Computed values

| formula | system | functional | remark | nuclear quadrupole coupling constant C_Q of ⁷¹Ga [MHz] |
|---|---|---|---|---|
| low-density non-crystalline InGaZnO₄ (mass density 5.24 g/cm³) | Ga atom (bonded to 4 O; 3.88 Å from the defect) at an O vacancy holding one H (charge +1; as H on metal; the missing O was bonded to 2 In and 1 Zn; nearest metals In at 2.0 Å, In at 2.1 Å, Zn at 2.2 Å, Zn at 3.1 Å and Ga at 3.2 Å) | HSE06 on r2SCAN geometries | such values missed their lab check; a learned potential made the glass; the sign means little, as η is near 1 | 20.5 |